Cs3AsS4 (space group Pnma, no. 62), Cl_S, growth environment most conducive to this defect, lattice site 4c (0.21, 0.25, 0.75) / r2SCAN+rVV10 with HSE06 band edges / formation energy with Fermi level at valence band top (charge +1) -0.43 eV / formation energy with Fermi level at valence band top (charge 0) 1.05 eV / formation energy with Fermi level at valence band top (charge -1) 3.07 eV